{"formula": "ScAg₂InO₄", "sg": "P3̄m1", "xc": "PBEsol", "atomic volume [Å^3/atom]": 14.1}
{"formula": "Ba₄PI₅", "sg": "C2/m", "xc": "PET-OMAD-S (machine-learned potential)", "atomic volume [Å^3/atom]": 46.1}